DFT results

SevenNet-l3i5 (machine-learned potential) run on orthorhombic Bi₂GeSe₂Te₂ (space group Imm2) finished: atomic volume = 31.7 Å3/atom
GFN1-xTB (tight binding) run on monoclinic Ge₅Si₇ (space group Cm), +0.5% biaxial strain in the (001) plane (remark: doubtful: the gap is so narrow that the bands may be inverted) finished: hole effective mass (harmonic mean over directions) = 0.239 m_e
PBE run on wurtzite AlN (space group P63mc) finished: lowest optical phonon frequency at Γ (imaginary shown as negative) = 237.4 cm⁻¹, average ε_∞ = 4.542, mean long-wavelength refractive index = 2.131, Δn (n_e − n_o) = 0.051 [experiment: electronic permittivity = 4.6, refractive index = 2.15 (infrared)]
PET-OMat-S (machine-learned potential) run on CoRu (space group P4/nmm) finished: Voigt–Reuss–Hill shear modulus = 129.2 GPa, Young's modulus E in the Hill approximation = 319.5 GPa, elastic modulus C11 = 392.4 GPa, elastic modulus C12 = 57.55 GPa, elastic modulus C13 = 159.5 GPa, elastic modulus C33 = 284.6 GPa
r²SCAN run on Al4Ga3N5As2 (space group R3m) finished: N(E) within ~0.4 eV of E_F = 0.147 states/eV per atom
PBEsol run on cubic AlPd (space group Pm-3m), on the lattice of PdCu finished: N(E) within ~0.2 eV of E_F = 0.301 states/eV per atom, ⟨v_F⟩ = 10.05 10⁵ m/s, Voigt–Reuss–Hill shear modulus = 72.79 GPa, Young's modulus E in the Hill approximation = 198.4 GPa, elastic modulus C11 = 287.2 GPa, elastic modulus C12 = 219.2 GPa
SCAN run on RuPt2Ni (space group P4/mmm), -3.6% uniaxial strain along [110], other dimensions held (remark: doubtful) finished: ⟨v_F⟩ = 3.163 10⁵ m/s
HSE06@PBE run on YAlO3 (space group I4/mcm), at 2 GPa finished: computed E_g = 5.54 eV
r²SCAN run on Pb2AlBiO6 (space group Fm-3m), at 8 GPa finished: a-axis length = 7.879 Å, mass density = 10.13 g/cm³, ⟨d_NN⟩ = 2.081 Å, d_min(Pb–first shell) = 2.787 Å, maximum first-shell bond length around lead = 2.787 Å, volume change = -4.419 %
PBEsol run on tetragonal LiInSe₂ (lithium indium selenide) (space group P-4m2) finished: hole effective mass (harmonic mean over directions) = 0.390 m_e, Voigt–Reuss–Hill shear modulus = 13.71 GPa, Young's modulus E in the Hill approximation = 36.46 GPa, elastic modulus C11 = 70.28 GPa, elastic modulus C12 = 16.84 GPa
HSE06 run on monoclinic CdMnSeTe (space group Cm), +1.5% uniaxial strain along [100], other dimensions held finished: computed E_g = 1.53 eV
PBEsol run on EuTe (space group Fm-3m) finished: enthalpy of formation = -1.70 eV per atom [experiment: formation enthalpy = -389.9 kJ/mol]
PET-OMat-S (machine-learned potential) run on NiCoB2 (space group Pmn21) finished: enthalpy of formation = -0.31 eV per atom
PBE run on InGa2AlO6 (space group R3), +1% biaxial strain in the (0001) plane finished: electron effective mass = 0.23 m_e
PET-OMAD-S+D3(BJ) (machine-learned potential) run on wurtzite cadmium selenide, +2% uniaxial strain along [0001] (remark: without LO-TO splitting) finished: highest phonon wavenumber at q = 0 (without LO–TO splitting) = 190 cm⁻¹
PBE run on orthorhombic FeSi₂Sm₂Tb (space group Pnma) finished: enthalpy of formation = -0.54 eV per atom